First-principles data

La3Mn2N5 [Immm], (100)-oriented surface, d_slab = 3.6 Å
functional: PBEsol+SOC
remark: not the ground state
total magnetic moment per atom: 0.79 μB per atom

β-N4Si3 [P63/m], Pd_{Si}, 1 in every 18 substituted
functional: PBEsol+DMFT
largest lasting magnetic moment of any d shell in the paramagnetic regime: 0.387 Bohr magnetons
max. instantaneous d moment: 1.135 Bohr magnetons

CrGa5Ti6 [Immm]
functional: SevenNet-0 (machine-learned potential)
G_H: 20.30 GPa
aggregate Young's modulus Y (VRH): 57.60 GPa
ν (Hill average): 0.419
longitudinal acoustic velocity (polycrystalline average): 4.893 km/s
transverse elastic wave velocity in the polycrystal: 1.825 km/s
Debye temperature (elastic): 246.7 K

BaBiCuSe3 [P21/m], (010)-oriented surface, d_slab = 4.2 Å
functional: AM05
remark: doubtful: it includes the strain energy of another functional's geometry
surface energy γ: 0.42 J m-2

BiInS3 [Pnma], Cd substituting for Bi, 1 in 8
functional: r2SCAN+D3(BJ)-ATM+SOC
remark: doubtful: it includes the strain energy of another functional's geometry
ΔE_sub: 0.87 eV

ordered Si1.5Ge0.5C [Cm], (010)-oriented surface, d_slab = 9.3 Å
functional: vdW-DF3-opt2
work function Φ: 4.66 eV

Pb3S2Te3Zn2 [Cm], (010)-oriented surface, d_slab = 8.2 Å
functional: r²SCAN
E_vac − E_VBM: 5.04 eV

GeMn2 [I4/mmm], (001)-oriented surface, d_slab = 12.3 Å
functional: DFT-LDA
total magnetic moment per atom: 0.97 μB per atom

Cd3Hg3S4Se2 [P3m1], P_{Se} (next to 4 Cd), 1 in every 6 substituted
functional: SCAN+rVV10
remark: doubtful: it includes the strain energy of another functional's geometry
ΔE_sub: 2.15 eV

La4PdPSeS [P2/m]
functional: GGA-PBEsol
formation energy from the elements: -1.59 eV atom⁻¹

AlInN3Sc [C2/c], Vac_{N}^0 (site 1 of 2), periodic cell with 36 atoms
functional: GGA-PBEsol
theoretical largest energy gap near the Fermi level: 1.345 eV
theoretical energy separation between the highest filled and lowest empty states: 0.000 eV

C5MoSi2Ta2 [P3m1], Ga_{Si} (site 1 of 2), 1 in every 8 substituted
functional: r2SCAN-L
N(E) within ~0.4 eV of E_F: 0.410 states/eV per atom

Hf5Te4 [I4/m], Ag substituting for Hf (13-fold site), 1 in 15
functional: N12
N(E) within ~0.4 eV of E_F: 0.627 states/eV per atom

GaPt2Sc2, film, in (100) orientation,, about 8 Å thick, orientation given in the ordered crystal's axes, with aluminum in place of the outermost gallium
functional: HSE12s+SOC
work function Φ: 4.27 eV

CuPt9Zn2 [P4/mmm]
functional: PET-OMAD-S (machine-learned potential)
elastic constant C44: 94.63 GPa
ν (Hill average): 0.354

Ba4Ca4ZnCd3 [Cm]
functional: r²SCAN
density: 3.671 g/cm³
mean distance to the closest neighbouring atom: 3.197 Å
cell parameter a: 8.870 Å
unit cell dimension b: 9.478 Å
c-axis lattice parameter: 12.17 Å
β (conventional cell): 100.5 degrees

B2 FeSi, Sn_{Fe}, 25% Sn-doped
functional: MS-B86bl
N(E) within ~0.4 eV of E_F: 0.566 states/eV per atom

Al5AsSeTe3 [Imm2]
functional: PET-OMAD-S (machine-learned potential)
cell volume per atom: 22.0 A^3/atom

In2MnO8Te [Cmmm], (010)-oriented surface, d_slab = 10.4 Å
functional: r2SCAN+rVV10
highest spin magnetic moment among all atomic sites: 2.704 Bohr magnetons

Mg4Rh5Ge [P4/mmm], (110) surface, 4.3 Å film
functional: PET-OMAD-S (machine-learned potential)
surface energy γ: 1.52 J m-2

Zr2Ni2In [Cmmm]
functional: r2SCAN+rVV10
theoretical VBM–CBM gap: 0.00 eV

ordered Sn0.2Ge0.6Si0.2 [R3m], Sb_{Sn} (site 1 of 2), 1 in every 6 substituted
functional: r2SCAN+rVV10
N(E) within ~0.4 eV of E_F: 0.189 states/eV per atom

La2Co2Ge2N [C2/m]
functional: r²SCAN
min. internuclear distance: 1.819 Å

O3SiSr [R-3m]
functional: r²SCAN
formation energy from the elements: -3.09 eV atom⁻¹
measured: O3SiSr (C2/c): formation enthalpy = -390.09 kcal/mol, or -3.3832 eV/atom (298 K)